Crystal	Space group	Case	experimental value	Theory	Result
Y6Bi5Te7	Pmm2	-	-	r2SCAN+rVV10	magnetic moment per atom 0.00 μB/atom
Ni5Cu2Be5Zn2	P4/mmm	-	-	r2SCAN	ω_log (r2SCAN) 25.0 meV; λ_ep⟨(ħω)²⟩ with the r²SCAN functional 201 meV²
N1 Rh1 Sc2	I4mm	-	-	r2SCAN	mass density 6.06 g/cc; E_coh 6.10 eV per atom; DOS at the Fermi level 0.152 per eV per atom
HgNiPtO4	P4122	-	-	r2SCAN+U	K_0 163 GPa
LiNbO2	P63/mmc	-	-	a fit to the RPA's screening (on r2SCAN's bands)	screening parameter μ 1.43 Å⁻¹
B2 Ba3 F1 Li1 Nb2 O11	Amm2	-	-	r2SCAN	optical dielectric constant calculated with r2SCAN 3.76
Ge1 Mg1 N2	Pca21	-	-	r2SCAN	K_0 163 GPa
GdTiNbO6	Pna21	-	-	Meep, on r2SCAN with the gap of HSE06	wire grid polarizer contrast ratio at 193 nm 33.4 dB; wire-grid polarizer transmittance at 193 nm 25 %
ordered In0.2Al0.8N	P21	(001) slab	-	r2SCAN+rVV10	E_surf 2.38 J m⁻²
B1 F7 S1	R3	-	B1 F7 S1 (phase not stated): formation enthalpy = -2025 kJ/mol, or -2.332 eV/atom (298 K)	optB86b-vdW	formation energy per atom -2.24 eV per atom
Cs8AuTl6In5	C2/c	-	-	r2SCAN+rVV10	calculated band-gap energy 0.67 eV
Ba1 Cu2 Sn1 Te4	Ama2	-	-	r2SCAN+rVV10	V/N 31.6 A^3/atom